Within DFT (PBEsol), a neutral Zr-on-Ir antisite in Zr2IrPtSi2 (Pmn21) (24-atom cell) is found to have a N(E) within ~0.4 eV of E$_{F}$ of 0.498 states/eV per atom.

Within r²SCAN+D3(BJ)-ATM+SOC, a neutral B interstitial in SrCu2Al3 (Cmcm) (24-atom cell) is found to have a N(E) within ~0.4 eV of E$_{F}$ of 0.304 states/eV per atom.

Within optB86b-vdW, Bi replacing Sb in CaPtSb (Pnma, no. 62) (1 of 8 replaced) is found to have a N(E) within ~0.4 eV of E$_{F}$ of 0.392 states/eV per atom.

Within rVV10, Al$_{3}$Pt$_{2}$Y (P6/mmm, no. 191) is found to have a N(E) within ~0.4 eV of E$_{F}$ of 0.401 states/eV per atom.

As$_{6}$SSeSn$_{8}$ (Immm, no. 71) was studied in DFT (r2SCAN), where its N(E) within ~0.4 eV of E$_{F}$ equals 0.408 states/eV per atom and its formation energy referenced to the Cmmm phases of Sn$_{4}$As$_{3}$S and Sn$_{4}$As$_{3}$Se equals 0.960 meV atom⁻¹.

AsPt$_{8}$S$_{12}$Se$_{11}$Zr$_{4}$ (P3m1, no. 156) was studied in HSE06+D3(BJ), where its N(E) within ~0.4 eV of E$_{F}$ equals 0.079 states/eV per atom.

Within hybrid DFT (HSE06), AlGa$_{3}$P$_{2}$Sb$_{2}$ (P3m1, no. 156) is found to have a N(E) within ~0.4 eV of E$_{F}$ of 0.030 states/eV per atom.

Within DFT-LDA, RuNiAl12 (Amm2) is found to have a N(E) within ~0.4 eV of E$_{F}$ of 0.407 states/eV per atom.

A neutral vacant Co site (site 1 of 3) in Co$_{5}$MoNbW (Amm2, no. 38) (32-atom supercell) was studied in DFT (PBEsol), where its N(E) within ~0.4 eV of E$_{F}$ equals 1.076 states/eV per atom, its cell spin magnetic moment equals 0.000 μB and its highest spin moment of any atom equals 0.000 μB.

Within hybrid DFT (HSE06), Ge replacing As in AsCo$_{2}$Sc$_{5}$ (Fmmm, no. 69) (1 of 4 replaced) is found to have a N(E) within ~0.4 eV of E$_{F}$ of 0.690 states/eV per atom.

HfMo$_{2}$N$_{2}$Ti (Pm, no. 6) was studied in optB88-vdW, where its N(E) within ~0.4 eV of E$_{F}$ equals 0.474 states/eV per atom.

Within optB88-vdW, Cr substituting for Si (site 1 of 2) in Pt2Si (P31m) (1 in 9) is found to have a N(E) within ~0.4 eV of E$_{F}$ of 0.377 states/eV per atom, a DOS spin polarization near E$_{F}$ of 38.40 %, a cell spin magnetic moment of 2.348 μB and a highest spin moment of any atom of 2.330 μB.